DFT results

## low-density a-InGaZnO4 (ρ = 5.24 g/cm³), O atom (bonded to 2 In, 1 Ga and 1 Zn; 3.97 Å from the defect) at interstitial H (charge +1; as a hydroxyl; nearest metals Zn at 2.5 Å, Zn at 2.6 Å, Zn at 2.6 Å, In at 2.7 Å and In at 3.2 Å)
LAK on r²SCAN geometries results
remark: such values missed their lab check; a learned potential made the glass; includes a lasting rearrangement of the glass
electric quadrupole coupling constant C_Q of the O-17 nucleus: 3.59 MHz